DFT results

| compound | space group | case | method | remark | result |
|---|---|---|---|---|---|
| WAl | - | slab cut parallel to the (001) plane, roughly 12 Å in thickness, a {100} face of the cubic parent, outermost aluminum substituted with copper | mTASK | - | calculated band gap Eg 0.00 eV |
| CdZn2O3 | I-4m2 | (100) facet, slab thickness = 5.0 Å | PET-OMat-S+D3(BJ) (machine-learned potential) | - | surface formation energy 1.12 J/m² |
| Ti2SnPtSe8 | C2/m | - | HSE06+D3 | - | calculated direct band gap 0.949 eV |
| ScHfRhZn | P4mm | - | PBEsol | - | lowest ω_opt(Γ) (< 0 if imaginary) 111.9 cm⁻¹ |
| Si5C | P2/m | neutral native silicon interstitial (Si_{i}), 24 atoms per supercell | HSE06 | - | N(E) within ~0.4 eV of EF 0.043 states/eV per atom |
| TaCo6Al5 | Cmmm | - | r2SCAN | - | magnetization M 0.23 μB/atom |
| Sr3Cu4Al2 | C2/m | - | r2SCAN | - | volume per atom 22.8 Å^3/atom |
| Mg2Ge | P4/nmm | Pb substituting for Mg (12-fold site), 1 in 16 | r2SCAN | - | substitution energy 1.40 eV |
| LiNbO3-type magnesium titanate | R3c | magnesium-site phosphorus (P_{Mg}), on 1 of 8 sublattice sites | LDA | - | net magnetic moment of the simulation cell (spin only) 1 Bohr magnetons; largest atomic spin magnetic moment 0.213 Bohr magnetons |
| YV2Pd9 | P4/mmm | Ag substituting for Pd (site 2 of 4), 1 in 18 | r2SCAN | - | net magnetic moment of the simulation cell (spin only) 5.964 Bohr magnetons; largest atomic spin magnetic moment 1.713 Bohr magnetons |
| Mn2Cl2BrI | Cm | Cu substituting for Mn (next to 3 Br and 3 Cl), 1 in 8 | rVV10 | - | substitution energy 1.43 eV |
| SrMg4Y3 | P4/mmm | magnesium-site cadmium (Cd_{Mg}), on 1 of 16 sublattice sites | MS0 | - | N(E) within ~0.4 eV of EF 0.890 states/eV per atom |
| Nb2CrFe3 | R-3m | - | MGGAC | - | N(E) within ~0.4 eV of EF 1.258 states/eV per atom |
| Sb2SSeTe | - | neutral selenium vacancy defect (Vac_{Se}) in a sheet, 20 atoms per supercell | HSEsol | - | calculated largest spacing between adjacent energy levels near the Fermi level 0.747 eV; calculated E_gap (HOMO-LUMO) 0.747 eV |
| TaRu3Co2Al4 | Amm2 | - | PBEsol | doubtful | largest atomic spin magnetic moment 0.131 Bohr magnetons |
| Mg2ZnS2Se | Cmc21 | (100) facet, slab thickness = 17.9 Å | PBEsol | - | valence band maximum below the vacuum level 6.00 eV |
| BaNiGe | P4/nmm | (100) facet, slab thickness = 10.3 Å | BEEF-vdW | - | N(E) within ~0.2 eV of EF 0.872 states/eV per atom |
| Cu | R-3m | (0001) surface, 12.4 Å film | HSEsol | - | N(E) within ~0.2 eV of EF 0.249 states/eV per atom |
| ordered Sr0.5Ca0.5NbO3 | I-42m | (100) facet, slab thickness = 8.4 Å | HSE06 | doubtful: it includes the strain energy of another functional's geometry | surface formation energy 1.28 J/m² |
| IrCo2NiGa4 | R-3m | (11-20) facet, slab thickness = 6.2 Å | r2SCAN | - | mean nearest-neighbour (NN) spacing 2.474 Å; geometric slab thickness excluding atomic radii 4.394 Å; min. internuclear distance 2.430 Å |
| Cu21SiGe2 | Immm | - | PET-MAD-S 1.6 (machine-learned potential) | - | ΔHf 0.01 eV per atom |
| PdNb2S2Se4 | C2/m | - | rVV10 | - | ΔHf -0.75 eV per atom |
| Y5CS5 | C2/m | (100) surface, 17.2 Å film | SevenNet-0 (machine-learned potential) | - | surface formation energy 1.13 J/m² |
| LiSr2RuO6 | Fm-3m | neutral ruthenium-on-lithium antisite defect (Ru_{Li}), 40 atoms per supercell | OFR2 | - | N(E) within ~0.4 eV of EF 0.585 states/eV per atom |
| D024 TiPt3 | - | platinum-site cadmium (Cd_{Pt}) (site 1 of 2), on 1 of 24 sublattice sites | r2SCAN | - | substitution energy 1.25 eV |
| rutile VO2 | P42/mnm | (110) surface, 12.8 Å film | r2SCAN | - | mean nearest-neighbour (NN) spacing 1.828 Å; geometric slab thickness excluding atomic radii 12.38 Å; min. internuclear distance 1.719 Å |
| ordered PbS0.25Se0.75 | Imm2 | lead-site gallium (Ga_{Pb}) (site 2 of 3), on 1 of 16 sublattice sites | TM | doubtful: it includes the strain energy of another functional's geometry | substitution energy 0.97 eV |
| Mn2FePd3Ni3 | R32 | - | HSE06 | not the ground state | volume per atom 14.0 Å^3/atom |
| Nb3VGa2C2 | P3m1 | (11-20) facet, slab thickness = 7.7 Å | mBEEF | - | N(E) within ~0.2 eV of EF 0.664 states/eV per atom |
| RhPt2Ni5 | I4/mmm | - | r2SCAN | - | N(E) within ~0.4 eV of EF 1.117 states/eV per atom; spin polarization P close to the Fermi level -56.80 %; largest atomic spin magnetic moment 0.973 Bohr magnetons |
| Ta4Mo | - | slab cut parallel to the (100) plane, roughly 11 Å in thickness, a {210} face of the cubic parent, outermost tantalum substituted with niobium | HSE06 | - | vacuum work function 3.91 eV |
| beta′-molybdenum trioxide | - | molybdenum-site cadmium (Cd_{Mo}) (4-fold site), on 1 of 8 sublattice sites | r2SCAN | doubtful: it includes the strain energy of another functional's geometry | substitution energy 11.34 eV |